Calculated properties

When orthorhombic Nb12IrSn3 [Pmmm, No. 47] is calculated with r²SCAN, the ⟨V_Bader⟩(Nb) is 16.7 Å3, the ⟨V_Bader⟩(Ir) is 23.8 Å3 and the ⟨V_Bader⟩(Sn) is 22.2 Å3.
We ran r²SCAN on hexagonal Sr2Pd3Zn [P63/mmc, No. 194] and found that its Im ε_inter at ħω = 0.5 eV is 46, its Im ε_inter at ħω = 0.75 eV is 56, its Im ε_inter at ħω = 1 eV is 34, its Im ε_inter at ħω = 1.25 eV is 19, its Im ε_inter at ħω = 1.5 eV is 18 and its Im ε_inter at ħω = 2 eV is 15.
We ran r²SCAN on tetragonal FeCoRh6 [P4/mmm, No. 123] and found that its 450 nm reflectance is 73 %, its 550 nm reflectance is 75 %, its 633 nm reflectance is 75 % and its 650 nm reflectance is 75 %.
We ran r²SCAN on Fe3Zn13 [Amm2] and found that its magnetization M is 0.00 μ_B/atom.
When orthorhombic K2Zn5P4 [Cmcm, No. 63] is calculated with r2SCAN shifted to the HSE06 gap, the theoretical E_onset − E_g is 0.65 eV, the direct absorption edge (α = 10 μm⁻¹) is 2.66 eV, the α_dir(589 nm) is 0.00 per μm and the ideal solar cell efficiency for a 0.5 μm thick absorber with direct absorption only is 11.3 %.
When hexagonal CaLaRh4In2 [P-6m2, No. 187] is calculated with r²SCAN, the D(E_F) is 0.53 per eV per atom.
When orthorhombic magnesium ferrite [Cmcm, No. 63] is calculated with r2SCAN+U shifted to the HSE06 gap, the index of refraction for a-polarized light (589 nm) is 2.37, the index of refraction along b at a wavelength of 589 nm is 2.32 and the refractive index along the c axis at 589 nm is 2.31. Experimentally, MgFe2O4 (magnesioferrite, Fd-3m) has a refractive index of 2.43 (at 671 nm, natural mineral, lithium light). Experimentally, MgFe2O4 (spinel, Fd-3m) has a refractive index of 2.38 (at 589 nm).
We ran r2SCAN+U shifted to the HSE06 gap on triclinic MgCoFe2Ti3(PO4)6 [P1, No. 1] and found that its long-wavelength index of refraction is 1.82, its ε_∞ is 3.31, its real refractive index (589 nm) is 1.72, its birefringence Δn at long wavelengths is 0.168, its double refraction for 589 nm light is 0.156 and its direct absorption edge (α = 1 μm⁻¹) is 1.55 eV.